According to MACE-MPA-0 (machine-learned potential), the (10-10) surface plane of tin silicide (SnSi3) [P-3m1] (3.5 Å film, hydrogen-capped) has a surface energy γ relative to the bulk crystal and gas-phase H2 of 0.034 J m⁻².
According to SCAN, Sr2ZrPbO6 [P4/mbm] (remark: doubtful: it includes the strain energy of another functional's geometry) has a formation enthalpy of -2.79 eV per atom.
At the PBEsol level, Rh shows a cell length a of 3.780 Å, a crystallographic density D_x of 12.65 g/cm^3, a mean nearest-neighbor separation of 2.673 Å and a smallest interatomic separation of 2.673 Å. As measured, Rh (Fm-3m) has a = 3.804 Å (cF4) and a density of 12.44 g/cm³ (fcc, 293 K).
At the HSE06@PBE level, a sheet of GeAsSe [Pnna] (1 layer) shows an ionization energy of 6.18 eV.